Calculated properties

Within Boltzmann equation in PET-MAD, on a structure that the potential relaxed and DFT didn't, Hg₂SnSe₄ [I-4, No. 82] (temperature: 300) is found to have a MLIP-BTE fraction of phonon thermal conductivity arising from intermode tunneling at 300 K of 9 %, a four-phonon scattering fraction for heat-carrying phonons at 300 K (BTE, MLIP) of 26 % and a MLIP-BTE mean free path Λ_50 at 50% thermal conductivity accumulation at 300 K of 45.0 nm.

TlCo₃TeO₈ [R-3m, No. 166] (temperature: 300) was studied in Boltzmann equation in PET-MAD, on a structure that the potential relaxed and DFT didn't, where its MLIP-BTE fraction of phonon thermal conductivity arising from intermode tunneling at 300 K equals 1 %, its four-phonon scattering fraction for heat-carrying phonons at 300 K (BTE, MLIP) equals 3 % and its MLIP-BTE mean free path Λ_50 at 50% thermal conductivity accumulation at 300 K equals 46.5 nm.